Computed values

Q: What does r²SCAN give for Li$_7$Sm$_2$Os [P4/mmm, no. 123]?
A: The ρ$_{calc}$ is 3.92 g cm⁻³, the energy above the lowest-energy combination of other phases is 18 meV per atom and the DOS(E$_F$) is 0.48 per eV per atom.

Task: estimate the r²SCAN result for Fe2GeO4 [Fd-3m].
Answer: magnetic moment per atom 1.14 μB per atom

Q: What does r2SCAN+U+rVV10 give for CrVI$_2$Br$_2$ [C2/c, no. 15]?
A: The V/N is 29.7 A^3/atom.

Q: What does r²SCAN give for NbBi [P4/nmm, no. 129]?
A: The calculated bandgap energy is 0.00 eV.

Task: estimate the GGA-PBE result for Rb$_2$Mn$_5$S$_6$ [F222, no. 22].
Answer: V/N 25.2 A^3/atom

Task: estimate the DD-r2SCANH with spin-orbit coupling result for BaSrPtH$_6$ [Pcca, no. 54].
Answer: calculated bandgap energy 2.54 eV

Task: estimate the r2SCAN+U result for Mn$_2$ScO$_4$F [R-3m, no. 166].
Answer: site magnetic moment (max.) 3.18 μB and saturation magnetisation μ_0M_s 0.00 T

Q: What does PBEsol+DMFT at 600 K with a fixed double counting, paramagnetic give for VCrRh$_6$ [P4/mmm, no. 123] (double counting: fixed, kelvin: 600)?
A: The energy gap from paramagnetic DMFT is 0.0 eV, the long-time local moment from DMFT is 2.2 μB and the instantaneous local moment (DFT+DMFT) is 2.92 μB.